Zn on Hf's site near the interface of amorphous HfO2 on amorphous In3GaZn2O8, 0.9 Å into the amorphous HfO2 from interface 2, at a site bonded to 8 O by DFT (r2SCAN) (remark: one site in one model; a metastable level in HSE06; the glass itself may hold the carrier; the same calculation in HSE06 missed its lab check) => thermodynamic charge-state transition energy (-1/-2) measured from the valence band top of amorphous In3GaZn2O8 0.63 eV
interstitial O near the interface of amorphous Al2O3 on amorphous In3GaZn2O8, 1.4 Å into the amorphous Al2O3 from interface 2, bonded to 1 Al + 2 O at charge +2, bonded to 3 Al + 1 In at charge -2 by TASK (remark: one site in one model; one charge is only metastable; the same calculation in HSE06 missed its lab check) => thermodynamic charge-state transition energy (+2/+1) measured from the valence band top of amorphous In3GaZn2O8 -1.44 eV